We ran vdW-DF3-opt1 on Ta4Ni3 (P6/mmm, hexagonal) and found that its density of states N(E) averaged over approximately EF ± 0.2 eV is 0.904 states/eV per atom.
We ran PET-OMAD-S (machine-learned potential) on LaGaSe2 (P21, monoclinic) (at 4 gigapascals) (remark: without LO-TO splitting) and found that its ω_max(Γ) is 215 cm-1.
We ran DFT-HSE06 on Mg3ZnSeTe3 (Cm) and found that its theoretical band gap is 2.51 eV.
We ran vdW-DF2 on CaPd2Zn2 (I4/mmm, tetragonal) and found that its density of states N(E) averaged over approximately EF ± 0.2 eV is 0.352 states/eV per atom.
Experiment gives SnS2 (P-3m1) a band gap of 2.1 eV (n-type). We ran PBEsol0 on SnS2 (R-3m, rhombohedral) (+4.5% strain along [1-100], no Poisson relaxation) and found that its theoretical band gap is 2.59 eV.
When Rb2NaRhI4Br2 (C2/m, monoclinic) (at 1 gigapascals) is calculated with TASK, the theoretical band gap is 1.66 eV.
We ran PET-OMAD-S (machine-learned potential) on Y2CuAgC (P4/mmm, tetragonal) and found that its mean atomic volume is 18.4 Å3/atom.
When FePtNi10 (C2/m, monoclinic) (uniaxial strain ε = -2.4% along [010]) is calculated with DFT-PBEsol, the net magnetic moment μ is 0.78 Bohr magnetons per atom.
We ran TPSS on ZnSe (Fm-3m, cubic) and found that its density of states N(E) averaged over approximately EF ± 0.2 eV is 0.315 states/eV per atom and its average Fermi velocity is 4.473 10⁵ m/s.
We ran DFT-PBEsol on HfRhNiCu (Pmmm) and found that its transverse wave speed cT in a polycrystalline solid is 2.632 km/s and its Debye temperature from elastic constants is 367.2 K.
When SnGeSe4 (C2/m) (+1.5% biaxial strain in the (100) plane, other dimensions held) is calculated with N12-SX, the theoretical band gap is 0.89 eV.
When Cs2MgSiTe4 (I-42m, tetragonal) is calculated with DFT-HSE06, the electron effective mass m* is 0.48 mₑ.
We ran PBEsol+DMFT on CaNiSiGe2 (I4mm, tetragonal) (constrained to the CaPtSiGe2 lattice) and found that its largest long-lived d-shell local moment in the paramagnetic state is 0.033 Bohr magnetons, its largest instantaneous d-shell magnetic moment is 0.978 Bohr magnetons and its QP mass enhancement is 1.077.
We ran DFT-r2SCAN on RbCdInCl6 (P312, trigonal) and found that its mean atomic volume is 31.7 Å3/atom.
We ran DFT-PBEsol on Ta3Ru (Immm, orthorhombic) and found that its softest optical mode frequency at q = 0 (negative if unstable) is 130.1 cm-1.
We ran PET-OMat-S (machine-learned potential) on RbScGeBr6 (P312) and found that its bulk modulus B is 12 GPa.